Crystal & Space group & Case & Theory & Remark & Result \\
\hline
ZnSiN2 & I-42d & - & GGA-PBEsol & doubtful: it relaxed to a cell whose proportions differ from the given one's by over 8% & calculated energy gap 3.23 eV \\
Hf2IrPd(001) surface & C2/m, #12 & d_slab = 19.9 Å & HSE06 hybrid DFT & - & calculated energy gap 0.00 eV \\
mitrofanovite Pt3Te4 & R-3m, #166 & Se-on-Te substitution (site 1 of 2), substituted fraction x = 1/16 & GGA-PBEsol & - & ΔE_sub 0.12 eV \\
tetragonal Pt3Al & P4/mbm, #127 & Mg-on-Al substitution, substituted fraction x = 1/8 & HSE03 & - & average DOS within approximately ±0.4 eV of the Fermi level 0.457 states/eV per atom \\
C15 TiCr2 & - & Co-on-Ti substitution, substituted fraction x = 1/8 & r2SCAN meta-GGA & - & average DOS within approximately ±0.4 eV of the Fermi level 0.703 states/eV per atom; spin polarisation near the Fermi level 9.62 %; cell spin magnetic moment 4.321 μB; maximum spin magnetic moment on a single atom 2.012 μB \\
VMnNiGa & F-43m, #216 & - & GGA-PBEsol & - & reflectance at 589 nm 59.45 %; index of refraction at 193 nm 1.404; absorption index k at 193 nm 1.896 \\
Mn2Ni4Zn3(100) surface & C2/m, #12 & d_slab = 11.2 Å & HSEsol & - & net magnetic moment μ 1.11 μ_B/atom \\
Pt5Ni & Pm, #6 & - & DFT-LDA & - & average DOS within approximately ±0.4 eV of the Fermi level 1.687 states/eV per atom; spin polarisation near the Fermi level -16.04 %; maximum spin magnetic moment on a single atom 0.648 μB \\